Computed values

DFT-PBEsol gives a neutral In vacancy in In4Sb3P (P-43m) (32-atom cell) a theoretical electronic gap between occupied and empty levels of 0.000 eV.
PBE+D3(BJ) predicts that neutral antisite Ga on the As sublattice (Ga_As) in CuAu-I ordered In₀.₅Ga₀.₅As (P4̄m2) (32 atoms/cell) has a theoretical electronic gap between occupied and empty levels of 0.000 eV.
hybrid DFT (HSE06) gives In-site Co (Co_In) in delafossite CuInO₂ (R3̄m) (substitution level 1/7) a theoretical electronic gap between occupied and empty levels of 1.192 eV, a total spin magnetic moment of the cell of 4 μB and a maximum local spin moment of 3.118 μB.
DFT-PBEsol gives a neutral Ge vacancy (V_Ge) (site 1 of 3) in ordered Ge₀.₃₇₅Si₀.₆₂₅ (Cm) (32 atoms/cell) a theoretical electronic gap between occupied and empty levels of 0.000 eV.
PBE+D3(BJ) gives Mo-site Ta (Ta_Mo) in tin molybdenum sulfide SnMoS₄ (P6̄m2) (substitution level 1/4) a theoretical electronic gap between occupied and empty levels of 0.000 eV.
PBE+D4 predicts that neutral antisite As on the Ga sublattice (As_Ga) (site 2 of 2) in indium gallium aluminum arsenide InGaAlAs₃ (Pm) (24 atoms/cell) has a theoretical electronic gap between occupied and empty levels of 0.000 eV.
DFT (LDA) gives Te-site P (P_Te) (site 4 of 5) in Pb₄Zn₂SeTe₅ (Pm) (20% P doping) a theoretical electronic gap between occupied and empty levels of 0.000 eV.
DFT-PBE predicts that a neutral Cd vacancy (next to 3 S and 3 Se) in Cd2Sn2SSe3 (R3m) (32-atom cell) has a theoretical electronic gap between occupied and empty levels of 0.000 eV.
PBE0@PBE predicts that N-site S (S_N) in LiH₂N (C2) (substitution level 1/8) has a theoretical electronic gap between occupied and empty levels of 2.681 eV, a total spin magnetic moment of the cell of 1 μB and a maximum local spin moment of 0.168 μB.
vdW-DF-C09 gives a neutral Al-on-P antisite (site 3 of 8) in InGa2AlP4 (R3m) (48-atom cell) a theoretical electronic gap between occupied and empty levels of 0.000 eV.
DFT-PBEsol predicts that neutral H in an interstitial position (Hᵢ) in LiGaSiO₄ (C2/m) (28 atoms/cell) has a theoretical electronic gap between occupied and empty levels of 0.000 eV.
DFT-PBE gives N-site C (C_N) (site 4 of 7) in yttrium scandium nitride Y₃Sc₄N₇ (R3m) (4.76% C doping) a theoretical electronic gap between occupied and empty levels of 0.000 eV.
DFT-PBEsol gives a neutral P vacancy (V_P) in Al₂NP (P3m1) (36 atoms/cell) a theoretical electronic gap between occupied and empty levels of 0.000 eV.
r2SCAN+rVV10 gives ordered Mg₂Sn₀.₅Ge₀.₅ (P4/mmm) a theoretical electronic gap between occupied and empty levels of 0.147 eV.
HSE03 predicts that S-site Br (Br_S) (site 2 of 2) in alpha-NaS (16.7% Br doping) has a theoretical electronic gap between occupied and empty levels of 0.000 eV.
PBE0@PBE predicts that O-site P (P_O) (site 3 of 4) in orthorhombic LaTaO₄ (substitution level 1/16) has a theoretical electronic gap between occupied and empty levels of 2.212 eV, a total spin magnetic moment of the cell of 1 μB and a maximum local spin moment of 0.255 μB.
DFT (LDA) predicts that P substituting for S (next to 3 Ti) in TiSnS4 (P-3m1) (under -0.8% of biaxial strain in the (0001) plane, 1 in 16) has a theoretical electronic gap between occupied and empty levels of 0.000 eV.
rev-vdW-DF2 gives Bi substituting for Te (next to 6 Ge) in Ge2As2Te5 (P-3m1) (1 in 20) a theoretical electronic gap between occupied and empty levels of 0.000 eV.
rSCAN gives N-site C (C_N) (site 1 of 4) in Ga₅AlN₄P₂ (Cm) (25% C doping) a theoretical electronic gap between occupied and empty levels of 0.000 eV.
PBE0 gives Sn-site Ta (Ta_Sn) (site 2 of 4) in ordered SnS₁.₂₅Se₀.₇₅ (P3m1) (8.33% Ta doping) (remark: doubtful: the step to a band edge, which was taken from another method's bands, may not hold here) a theoretical electronic gap between occupied and empty levels of 0.000 eV.
PW91 predicts that YSc7N8 (R-3m) has a theoretical electronic gap between occupied and empty levels of 0.000 eV.
DFT (LDA) predicts that Te-site Br (Br_Te) (next to 1 Bi and 2 Sb) in BiSbSeTe₂ (C2/m) (25% Br doping) has a theoretical electronic gap between occupied and empty levels of 0.000 eV.
GFN1-xTB (tight binding) gives Ge5Si3 (P3m1) a theoretical electronic gap between occupied and empty levels of 0.163 eV.
PBE+D3(BJ) gives S-site Sb (Sb_S) (site 1 of 2) in 3R-WS₂ (7.14% Sb doping) a theoretical electronic gap between occupied and empty levels of 0.000 eV.